First-principles data

formula	symmetry	system	theory	remark	result	experimental value
Ga₃ZnRh₄Sr₂	No. 21	tin incorporated on the gallium sublattice (Sn(Ga)) (4-fold site), 1 out of 9	r2SCAN	-	lattice parameter along the a axis 6.191 angstrom; unit-cell edge length b 6.186 angstrom; c-axis length 10.02 angstrom; average distance from the dopant site to its 4 nearest neighbors 2.631 angstrom; relative variation of the volume per atom 1.397 %	-
beta-sodium azide	-	carbon incorporated on the nitrogen sublattice (C(N)) (4-fold site), 1 out of 39	r2SCAN	-	lattice parameter along the a axis 3.607 angstrom; c-axis length 15.34 angstrom; average nearest-neighbor distance at the doped site 1.214 angstrom; relative variation of the volume per atom 0.363 %	-
La3RhPt2In3	P31m	-	r2SCAN	-	lattice parameter along the a axis 7.782 angstrom; c-axis length 4.087 angstrom	-
brownmillerite In₂Sr₂O₅	-	zirconium incorporated on the indium sublattice (Zr(In)) (6-fold site), 1 out of 8	r2SCAN	-	lattice parameter along the a axis 15.95 angstrom; unit-cell edge length b 6.052 angstrom; c-axis length 5.848 angstrom; average distance from the dopant site to its 6 nearest neighbors 2.100 angstrom; relative variation of the volume per atom 0.550 %	-
SrNi4O8	R-3m	Sb substituting for Ni (site 1 of 2), 1 in 8	PBEsol	-	lattice parameter along the a axis 5.768 angstrom; c-axis length 17.51 angstrom; average distance from the dopant site to its 6 nearest neighbors 1.990 angstrom; relative variation of the volume per atom 3.806 %	-
Ag₃Pt	No. 221	indium incorporated on the silver sublattice (In(Ag)), 1 out of 24	r2SCAN	-	lattice parameter along the a axis 4.058 angstrom; average distance from the dopant site to its 12 nearest neighbors 2.878 angstrom; relative variation of the volume per atom 0.422 %	-
CoO₈Cl₂	No. 148	-	r2SCAN+rVV10	-	lattice parameter along the a axis 4.782 angstrom; c-axis length 20.87 angstrom; mass density 3.107 g/cc; average nearest-neighbor distance 1.499 angstrom; mean interlayer distance 6.957 angstrom	CoO8Cl2 (R-3m): density 2.95 g/cm³
CoBaP₂O₇	No. 2	antimony incorporated on the phosphorus sublattice (Sb(P)) (site 2 of 2), 1 out of 8	HSE06	-	lattice parameter along the a axis 5.376 angstrom; unit-cell edge length b 7.359 angstrom; c-axis length 7.812 angstrom; average distance from the dopant site to its 4 nearest neighbors 1.870 angstrom; relative variation of the volume per atom 1.280 %	-
chalcopyrite zinc germanium phosphide	No. 122	gallium incorporated on the zinc sublattice (Ga(Zn)), 1 out of 10	r2SCAN	-	lattice parameter along the a axis 5.445 angstrom; c-axis length 10.77 angstrom; average distance from the dopant site to its 4 nearest neighbors 2.370 angstrom; relative variation of the volume per atom 0.263 %	-
Ni₂Co₅Fe₇	No. 123	-	r2SCAN	doubtful	lattice parameter along the a axis 2.834 angstrom; c-axis length 19.96 angstrom	-
InPd₄Ca₂Sb₃	No. 115	-	r2SCAN	-	lattice parameter along the a axis 4.479 angstrom; c-axis length 11.09 angstrom	-
indium	No. 139	substitutional gold (Au(In)), 1 out of 32	PBEsol	doubtful: the k-mesh, or the interpolation on it, may be too coarse	lattice parameter along the a axis 3.167 angstrom; c-axis length 5.027 angstrom	-
CdSiP2	I-42d	Fe substituting for Si, 1 in 8	HSE06	-	lattice parameter along the a axis 5.676 angstrom; c-axis length 10.47 angstrom; average distance from the dopant site to its 4 nearest neighbors 2.167 angstrom; relative variation of the volume per atom -0.735 %	-
Au₃Ni₂Ti₃	No. 189	scandium incorporated on the titanium sublattice (Sc(Ti)), 1 out of 9	r2SCAN	-	lattice parameter along the a axis 6.769 angstrom; c-axis length 3.096 angstrom; average distance from the dopant site to its 12 nearest neighbors 2.886 angstrom; relative variation of the volume per atom 1.317 %	-
Zn3Mo2O9	P21/m	In substituting for Mo (site 2 of 2), 1 in 4	r2SCAN	-	lattice parameter along the a axis 7.767 angstrom; unit-cell edge length b 7.102 angstrom; c-axis length 8.423 angstrom; average distance from the dopant site to its 4 nearest neighbors 2.056 angstrom; relative variation of the volume per atom 0.854 %	-
Pd₃Mg₂Si	No. 166	bismuth incorporated on the silicon sublattice (Bi(Si)), 1 out of 4	r2SCAN	-	lattice parameter along the a axis 5.455 angstrom; c-axis length 11.70 angstrom; average distance from the dopant site to its 6 nearest neighbors 2.702 angstrom; relative variation of the volume per atom 4.907 %	-
Ga₂Co₃V	No. 123	-	r2SCAN	-	lattice parameter along the a axis 2.709 angstrom; c-axis length 9.396 angstrom; mass density 8.843 g/cc; average nearest-neighbor distance 2.465 angstrom; minimum interatomic distance 2.455 angstrom	-
TaCu₃S₃Te	No. 160	-	r2SCAN	-	lattice parameter along the a axis 8.072 angstrom; c-axis length 9.370 angstrom	-
LiH₃O₂	No. 12	phosphorus incorporated on the oxygen sublattice (P(O)) (3-fold site), 1 out of 16	r2SCAN+D3(BJ)	-	lattice parameter along the a axis 7.626 angstrom; unit-cell edge length b 8.198 angstrom; c-axis length 3.189 angstrom; average nearest-neighbor distance at the doped site 1.406 angstrom; relative variation of the volume per atom 7.528 %	-
Ni2SiO4	Fd-3m	P substituting for Si, 1 in 8	r2SCAN	-	lattice parameter along the a axis 8.049 angstrom; average distance from the dopant site to its 4 nearest neighbors 1.556 angstrom; relative variation of the volume per atom 0.273 %	-
perovskite calcium stannate	-	phosphorus incorporated on the oxygen sublattice (P(O)) (next to 2 Ca and 2 Sn), 1 out of 24	HSE06	-	lattice parameter along the a axis 5.683 angstrom; unit-cell edge length b 8.082 angstrom; c-axis length 5.577 angstrom; average distance from the dopant site to its 4 nearest neighbors 2.546 angstrom; relative variation of the volume per atom 3.865 %	-
WTaN	No. 157	-	r2SCAN	-	lattice parameter along the a axis 5.197 angstrom; c-axis length 4.917 angstrom	-
A15 PtNb₃	No. 223	silicon incorporated on the platinum sublattice (Si(Pt)), 1 out of 8	r2SCAN	-	lattice parameter along the a axis 5.163 angstrom; average distance from the dopant site to its 12 nearest neighbors 2.824 angstrom; relative variation of the volume per atom -0.480 %	-
CoAuS₂	No. 166	nickel incorporated on the cobalt sublattice (Ni(Co)), 1 out of 7	r2SCAN	-	lattice parameter along the a axis 3.364 angstrom; c-axis length 20.73 angstrom; average distance from the dopant site to its 6 nearest neighbors 2.292 angstrom; relative variation of the volume per atom 0.625 %	-
In₂F₃	No. 2	oxygen incorporated on the fluorine sublattice (O(F)) (site 3 of 3), 1 out of 18	PBEsol	-	lattice parameter along the a axis 4.364 angstrom; unit-cell edge length b 6.046 angstrom; c-axis length 8.348 angstrom; average distance from the dopant site to its 5 nearest neighbors 2.340 angstrom; relative variation of the volume per atom 4.021 %	-
Ga4TeSe3	Pmn21	-	rVV10	-	lattice parameter along the a axis 3.932 angstrom; unit-cell edge length b 16.40 angstrom; c-axis length 6.788 angstrom	-
Al₂HfSr₃O₉	No. 164	-	r2SCAN	-	lattice parameter along the a axis 5.511 angstrom; c-axis length 6.784 angstrom	-
pyrite-type GeN₂	-	sulfur incorporated on the nitrogen sublattice (S(N)), 1 out of 16	r2SCAN	-	lattice parameter along the a axis 4.807 angstrom; average nearest-neighbor distance at the doped site 1.634 angstrom; relative variation of the volume per atom 8.153 %	-
AlIn₂BSb₄	No. 25	gallium incorporated on the boron sublattice (Ga(B)), 1 out of 4	r2SCAN	-	lattice parameter along the a axis 4.345 angstrom; unit-cell edge length b 8.720 angstrom; c-axis length 6.263 angstrom; average distance from the dopant site to its 4 nearest neighbors 2.713 angstrom; relative variation of the volume per atom 2.374 %	-
AlBrI2	Cm	-	HSE06+D3	-	lattice parameter along the a axis 14.20 angstrom; unit-cell edge length b 4.080 angstrom; c-axis length 6.197 angstrom	-
SnGe₃Si₃	No. 160	antimony incorporated on the tin sublattice (Sb(Sn)) (next to 1 Ge and 3 Si), Sb doping level: 16.7%	PBEsol	-	lattice parameter along the a axis 4.030 angstrom; c-axis length 68.95 angstrom; average distance from the dopant site to its 4 nearest neighbors 2.585 angstrom; relative variation of the volume per atom 0.260 %	-
ordered PtSe₁.₆Te₀.₄	No. 164	sulfur incorporated on the selenium sublattice (S(Se)) (site 3 of 4), 1 out of 24	r2SCAN+D3(BJ)	-	lattice parameter along the a axis 3.793 angstrom; c-axis length 25.90 angstrom; average distance from the dopant site to its 3 nearest neighbors 2.463 angstrom; relative variation of the volume per atom -0.151 %	-